Calculated properties

| crystal | method | remark | 0 K thermochemical threshold energy [eV] |
|---|---|---|---|
| the gas-phase ion-pair formation e⁻ + TiHF3 → TiHF2⁺ + F⁻ + e⁻ | ωB97M-V//ωB97X-D3(BJ) | not checked against measurements | 11.53 |
| gas-phase dissociative electron attachment e⁻ + Ti(SiMe3)Cl3 → Ti(SiMe3)Cl2 + Cl⁻ | r2SCAN-D4//ωB97X-D3(BJ) | not checked against measurements | 1.15 |
| the gas-phase ion-pair formation e⁻ + MoF3(NH2) → MoF3⁺ + NH2⁻ + e⁻ | r2SCAN-D4//ωB97X-D3(BJ) | not checked against measurements | 11.72 |
| the gas-phase dissociative electron attachment e⁻ + AlMeBr2 → AlMeBr + Br⁻ | r2SCAN-D4//ωB97X-D3(BJ) | not checked against measurements | 0.99 |
| dissociative electron attachment to gas-phase GeF3(NH2) yielding GeF2(NH2)⁻ + F | PBE0-D3(BJ)//ωB97X-D3(BJ) | not checked against measurements | 2.48 |
| gas-phase dissociative ionization e⁻ + TiCpF → TiF + Cp⁺ + 2 e⁻ | PBE0-D3(BJ)//ωB97X-D3(BJ) | not checked against measurements | 12.58 |
| gas-phase dissociative ionization e⁻ + GeH3Ph → GeH2Ph + H⁺ + 2 e⁻ | CCSD(T)//ωB97X-D3(BJ) | not checked against measurements | 17.14 |
| the gas-phase dissociative electron attachment e⁻ + Pd(allyl)(NH2) → Pd(NH2) + allyl⁻ | B2GP-PLYP-D3(BJ)//ωB97X-D3(BJ) | not checked against measurements | 2.62 |
| the gas-phase dissociative electron attachment e⁻ + WEtF5 → WEtF4 + F⁻ | PBE0-D3(BJ)//ωB97X-D3(BJ) | not checked against measurements | 0.97 |
| the gas-phase dissociative electron attachment e⁻ + SeOF3 → SeOF2⁻ + F | B2GP-PLYP-D3(BJ)//ωB97X-D3(BJ) | not checked against measurements | -1.25 |
| the gas-phase ion-pair formation e⁻ + Co(MeCp) → Co⁺ + MeCp⁻ + e⁻ | PBE0-D3(BJ)//ωB97X-D3(BJ) | not checked against measurements | 8.74 |
| gas-phase dissociative ionization e⁻ + Y(vinyl)Cl2 → Y(vinyl)Cl⁺ + Cl + 2 e⁻ | ωB97M-V//ωB97X-D3(BJ) | not checked against measurements | 11.33 |
| dissociative electron ionisation of an isolated HCl molecule into Cl⁺, neutral H and 2 outgoing electrons | PBE0-D3(BJ)//ωB97X-D3(BJ) | not checked against measurements | 17.28 |
| gas-phase dissociative electron attachment e⁻ + InMe3(PH3) → InMe2(PH3)⁻ (as loosely held pieces) + CH3 | CCSD(T)//ωB97X-D3(BJ) | not checked against measurements | 1.57 |
| electron-induced loss of a singly charged fluorine cation from gas-phase IrOF3 leaving neutral IrOF2 and 2 free electrons | CCSD(T)//ωB97X-D3(BJ) | not checked against measurements; some of this molecule's thresholds have a large triples correction | 20.29 |
| the gas-phase dissociative electron attachment e⁻ + InEt3 → InEt2⁻ + C2H5 | ωB97M-V//ωB97X-D3(BJ) | not checked against measurements | 1.19 |